compound; system; functional; remark; reactant-complex free energy at 25 °C, referenced to the free reactants [kJ mol⁻¹]; ΔG‡(TS1) relative to separated reactants (Ge–F formation + 2 H transfers, 25 °C) [kJ mol⁻¹]; ΔG(INT) vs. separated reactants (adduct, 25 °C) [kJ mol⁻¹]; Gibbs free energy of TS2 (Ge–Te bond cleavage) relative to the separated reactants at 25 °C [kJ mol⁻¹]; Gibbs free energy change from the separated reactants to the product complex at 25 °C [kJ mol⁻¹]
aqueous Ge-Te scission with HF as the etching species (GeH2(OH)-TeGeH3 cluster for GeTe); associative pathway, 3 additional explicit waters, etchant concentration 1 mol/L; PBE0-D3(BJ)/SMD//B3LYP-D4; this method missed its lab check; 13.8; 53.1; 49.5; 66.0; 52.7